Calculated properties

La3Bi5O8I4Br4 (space group Cmm2) by r²SCAN+rVV10 => shear modulus 25 GPa, Young's modulus 60 GPa
Ca2Ge (space group Fm-3m) by DFT-HSE06 => calculated band gap 1.03 eV
Ti8C7 (space group P4_332) by DFT-r2SCAN => density 4.76 g/cm³, energy above competing phases -1 meV/atom, cohesive energy 7.04 eV/atom, states at Fermi level 0.30 per eV per atom
Zn11SnTe8Se4 (space group P1) by DFT-r2SCAN => magnetic moment 0.00 μB per atom
Heusler Au2HfIn by DFT-r2SCAN => shear modulus 27 GPa, Young's modulus 77 GPa
Ni3CuZn4 (space group P4/mmm), (100) surface, no spin by DFT-r2SCAN => work function 4.15 eV
Tl2Zr8Te9 (space group R3m) by r²SCAN+rVV10 => volume 25.4 Å³ per atom
NaLaRuH6 (space group F-43m) by DFT-r2SCAN => shear modulus 36 GPa, Young's modulus 91 GPa
Cs2SnF4 (space group Pmmn) by DFT-r2SCAN => formation energy -2.73 eV per atom
CsRbHf4Zr4N10 (space group P-3m1) by DFT-r2SCAN => shear modulus 26 GPa, Young's modulus 67 GPa
GeNb2O7 (space group C2) by DFT-r2SCAN => density 4.88 g/cm³, energy above competing phases 51 meV/atom, cohesive energy 6.18 eV/atom
Ca3CdO4 (space group Cmmm) by DFT-HSE06 => least vertical distance from the electrons' band to the next, near its edge, in HSE06, up to 5 eV 1.66 eV
K2W4O13 (space group P-3) by DFT-HSE06 => calculated band gap 3.37 eV
TlFe(BO3)2(10-14) slab (space group R-3), on: cation by r²SCAN+U => adsorption energy of CO on a metal or metalloid ion -0.43 eV
CsRbAgNbS4 (space group C2/c) by r²SCAN+rVV10, without spin-orbit coupling, averaged at 300 K, over all directions => mean hole mass 2.04 mₑ
Hf2(BO4)(AsO4) (space group I-4) by DFT-HSE06 => calculated band gap 5.16 eV
Mg2B3C3 (space group P6_3/mcm) by DFT-r2SCAN => calculated band gap 0.00 eV
Pd3Pt5Au4 (space group P4/mmm) by DFT-r2SCAN => formation energy -0.03 eV per atom
HgCd(SH)SCl (space group P2_1/m) by HSE06+D3 => calculated least direct gap 2.23 eV, calculated band gap with spin-orbit coupling 2.22 eV, density 5.10 g/cm³, energy above competing phases 46 meV/atom
TlGaO3(11-20) slab (space group P6_3/mmc), against: water by band alignment in DD-RSH-CAM (as a correction to r²SCAN) => margin for making hydrogen at pH 7 by DD-RSH-CAM -0.79 eV, margin for making oxygen at pH 7 by DD-RSH-CAM 2.17 eV, limiting margin for splitting neutral water by DD-RSH-CAM -0.79 eV
CaSc2S4(100) slab (space group Pnma) by DFT-r2SCAN => surface energy 0.59 J/m²
NaSrAlH2F4 (space group P3) by r²SCAN+rVV10 => shear modulus 21 GPa, Young's modulus 53 GPa
Ca3B2N4 (space group I2_13) by DFT-HSE06 => volume 17.6 Å³ per atom
ScZr3C3N (space group R3m), (01-18) surface by learned potential, on a structure that it relaxed and DFT didn't => adsorption energy of H by a learned potential, on a structure that it relaxed and DFT didn't -1.07 eV
SnO(SO4) (space group C2/c) by DFT-r2SCAN => density 4.15 g/cm³, energy above competing phases 24 meV/atom, cohesive energy 4.43 eV/atom
TlGa15As16 (space group I-43m) by evGW0 => calculated band gap 1.19 eV
HgGaS2Cl(001) slab (space group I-4) by r²SCAN+rVV10 => semilocal ionisation energy 8.08 eV, semilocal electron affinity 6.23 eV
ZrFeAl (space group Imma) by DFT-r2SCAN => formation energy -0.40 eV per atom
TaNi2Pd (space group P21/m), (001) surface by RPBE (remark: on (001), next to Ta) => barrier to splitting gaseous H2 in RPBE 0.34 eV, transition-state energy for splitting H2 in RPBE 0.34 eV
La6(NH2)2As5 (space group C2/m) by r²SCAN+D4 => density 5.58 g/cm³, energy above competing phases 58 meV/atom, states at Fermi level 0.19 per eV per atom
YCo3Al2 (space group P6/mmm) by the learned potential PET-OMATPES, at its own relaxed structure and not DFT's => volume in a learned potential, at its own relaxed structure 14.54 Å³ per atom, formation energy in a learned potential, at its own relaxed structures -0.323 eV per atom, energy above rivals in a learned potential, at its own relaxed structures 104 meV per atom
CuGa3As2Te2 (space group P-4m2) by r²SCAN+rVV10 => volume 24.6 Å³ per atom